{"compound": "MgHgS2", "space_group": "P-4m2", "system": "-3% uniaxial strain along [100]", "method": "PBEsol on HSE06 bands with spin–orbit coupling", "300 K electron mobility averaged over x, y and z [cm²/Vs]": 198.2, "electron mobility μ_e in the loading direction at room temperature [cm²/Vs]": 184.5, "mean transverse electron mobility (⊥ to the loading axis, 300 K) [cm²/Vs]": 205.0}
{"compound": "ScAl3N4", "space_group": "Pm", "system": "+3% biaxial strain in the (100) plane", "method": "PBEsol on HSE06 bands with spin–orbit coupling", "300 K electron mobility averaged over x, y and z [cm²/Vs]": 337.3, "average electron mobility μ_e parallel to the strain plane at room temperature [cm²/Vs]": 418.2, "electron mobility perpendicular to the strained plane at room temperature [cm²/Vs]": 175.5, "directionally averaged hole mobility at room temperature [cm²/Vs]": 32.34, "average hole mobility in the strained plane at room temperature [cm²/Vs]": 18.16, "300 K hole mobility in the direction normal to the strained plane [cm²/Vs]": 60.70}
{"compound": "LiSrN", "space_group": "P42/mmc", "method": "PBEsol on HSE06 bands with spin–orbit coupling", "300 K electron mobility averaged over x, y and z [cm²/Vs]": 294.2, "basal-plane electron mobility at room temperature [cm²/Vs]": 260.9, "electron mobility μ_e in the c direction at room temperature [cm²/Vs]": 360.8}
{"compound": "KGeSb", "space_group": "P63mc", "method": "PBEsol on HSE06 bands with spin–orbit coupling", "300 K electron mobility averaged over x, y and z [cm²/Vs]": 2228, "basal-plane electron mobility at room temperature [cm²/Vs]": 2732, "electron mobility μ_e in the c direction at room temperature [cm²/Vs]": 1220, "directionally averaged hole mobility at room temperature [cm²/Vs]": 217.0, "basal-plane hole mobility at room temperature [cm²/Vs]": 103.4, "hole mobility parallel to c at room temperature [cm²/Vs]": 444.1}